[HSE06+D3(BJ)] ordered Al0.25In0.75Se (Cm, monoclinic) (remark: doubtful: it includes the strain energy of another functional's geometry): energy of mixing from InSe and AlSe in the R3m structure = 5.17 meV/atom
[DFT-r2SCAN] Pd3C (P6322, hexagonal): volume = 13.1 Å³/atom